Simulation summary

| Crystal | Space group | System | Theory | Remark | Result |
|---|---|---|---|---|---|
| molybdenum silicide (Mo₃Si) | Pm3̄n, No. 223 | interstitial bromine, in equilibrium with Br₂ at 1 bar, compound phases excluded | r2SCAN+rVV10 on rescaled r2SCAN geometries | not checked against measurements; the small cell strains the interstitial, raising its energy | log10 of the equilibrium concentration of dissolved Br in atoms per host atom at 100 °C -140.1; log10 of the equilibrium concentration of dissolved Br in atoms per host atom at 400 °C -79.9; log10 of the equilibrium concentration of dissolved Br in atoms per host atom at 800 °C -51.9 |
| rutile SnO₂ | - | chromium atom occupying a tin lattice site, total magnetic moment 2 μB for q = +2 and 1 μB for q = +1 | HSE06 | the spin is unsure; such barriers missed their lab check, and real ones can be far lower | ΔEb for hole capture, q = +1 (classical, from potential energy curves along the configuration coordinate) 0.18 eV |
| bare hexagonal La2O3(0001) | - | surface O atom (bonded to 4 La; 0.9 Å below the adsorbate-free surface's top heavy atom) beside reacted HBr (split into Br (on La) and H (on O)), coverage 0.83 per nm² | PBEsol ΔSCF on r2SCAN+rVV10 geometries | its lab check passed, but had no case like this; other products may be lower; a little less sure, as it converged slowly | EB(O 1s) (adsorbate-free surface E_vac = 0, calibrated to one experimental line) 533.27 eV |
| bilayer of α-In2Se3-type Al2Te3 (fourfold side down) on α-In2Se3-type Al2Te3 (fourfold side up) in AcBbA BaAcB stacking | - | bottom-up stacking notation, uppercase anions | rev-vdW-DF2 | not checked against measurements; sensitive to the choice of valence shells | vdW gap d_vdW (atomic plane to atomic plane) 3.523 angstrom |
| amorphous In-Ga-Zn-O (In:Ga:Zn = 2:1:2) | - | Zn atom (bonded to 4 O at 1.88 to 2.01 Å), melt-quench model no. 6, without defects | r²SCAN | such values missed their lab check; a learned potential made the glass | ⁶⁷Zn quadrupole coupling constant (C_Q) -18.0 MHz; quadrupole asymmetry parameter η 0.81 |
| GaN with dual cation substitution by Ca (8.33%) and Ti (8.33%) in the layered-hexagonal (h-BN-type) phase, layers held planar | - | pinned to the wurtzite polymorph's (0001) surface mesh, biaxial in-plane strain of -2%, cation disorder from a single Ga₄₀Ca₄Ti₄N₄₈ SQS | r2SCAN+rVV10 | - | mean Bader net atomic charge on gallium 1.66 e; mean Bader net atomic charge on calcium 1.40 e; mean Bader net atomic charge on titanium 2.06 e; mean Bader net atomic charge on nitrogen -1.67 e |
| lone N₂ molecule on free-standing graphene with a one-ring nanopore of six missing atoms | - | at the penetration transition state | r2SCAN+rVV10 | a lower path may be missing; the gas bonds to the opening on its way, and may stay there; the molecule can also react with the sheet | mean outward in-plane relaxation of the nearest atoms around the opening, away from the guest 0.01 angstrom; greatest distance by which a membrane atom is displaced 0.11 angstrom; energy penalty for distortion of the host sheet 0.02 eV; net magnetic moment 0.00 μ_B; largest opposing on-site moment, absolute value inside the PAW augmentation sphere 0.59 μ_B; maximum atomic magnetic moment, absolute value integrated over the PAW sphere 0.59 μ_B |
| Pca2₁ HfO₂ with 6.25% Ba on cation sites, compensated by vacancies on 3.12% of O sites | - | εxx = εyy = -2% referred to the polar phase's (001) plane, this phase's own lowest-energy orientation, one SQS realization, Hf₃₀Ba₂O₆₂ | r2SCAN+rVV10 | - | mean Bader net atomic charge on barium 1.53 e; mean Bader net atomic charge on hafnium 2.72 e; mean Bader net atomic charge on oxygen -1.36 e |
| hafnium zirconium oxide (HfZrO₄) | Pc, No. 7 | complex of a carbon atom occupying an oxygen lattice site and a gallium atom occupying a hafnium lattice site, polar orthorhombic phase, Hf and Zr in alternate (001) planes, charge +1, at a 4-fold site of O, C1 symmetry, local vibrational mode: the highest of 2 | RPBE at r2SCAN's lattice | its lab check passed, but had no case like this | ν_harm 925 cm^-1 |
| the reaction SiH2Cl2* → SiH2Cl* + Cl* on Si-terminated tetragonal WSi2(112) precovered with 6.4 Br per nm² | - | 1.24 nm² cell | optB88-vdW//rev-vdW-DF2 | the same calculation in rev-vdW-DF2 missed its lab check on clean surfaces' barriers; the layer has a lower arrangement that the search missed; the surface itself rearranges | transition-state energy relative to the gas-phase reactant 1.53 eV; ETS(covered) − ETS(clean), both relative to the gas phase 1.50 eV |
| surface reaction Ir(CH₂CHCH₂)(CO)₃(ads) + O(ads) → Ir(CO)₃(ads) + CH₂CH(CH₂)O(ads) on Ir(211) bearing 7.7 preadsorbed O per nm² | - | 1.82 nm² surface supercell | rev-vdW-DF2 | this method missed its lab check on clean surfaces' barriers; the clean surface was searched harder than the layer; an earlier saddle may be higher; the clean surface's cell may differ in width; the clean surface's value is doubtful | ETS(covered) − ETS(clean), both relative to the gas phase 2.77 eV |
| polar orthorhombic (Pca21) Hf0.5Zr0.5O2 with Ce on 12.5% of the cation sites | - | clamped to the polar phase's (001) plane at 0% biaxial strain, in its own lowest orientation, one quasi-random Hf14Zr14Ce4O64 cell | HSE06 on r2SCAN+rVV10 geometries | not checked against measurements | calculated VBM–CBM gap (counting any defect levels) 3.88 eV |